Calculated properties

Q: What does PET-OMAD-S (machine-learned potential) give for SrAuSn2 (Cmcm)?
A: The cell volume per atom is 26.8 Å3/atom.